First-principles data

substrate-free HfO2 film 8 cation layers thick, cut parallel to the (110) plane of the monoclinic P21/c crystal, after replacement of 1 O with 1 NH per 38 Å² on each of the two surfaces
functional: r2SCAN on r2SCAN+rVV10 geometries
remark: not checked against measurements; sensitive to the arrangement of H
magnitude of the vacuum-level offset between the two faces: 0.00 eV

antipolar Pbca ZrO2 (011) slab in vacuum (8 cation layers), H2O adsorbed on both surfaces at 3 per 74 Å² each, indexed to lattice parameters 10.1, 5.3 and 5.1 Å
functional: PBEsol on r2SCAN+rVV10 geometries
remark: not checked against measurements; sensitive to the arrangement of H
magnitude of the vacuum-level offset between the two faces: 0.03 eV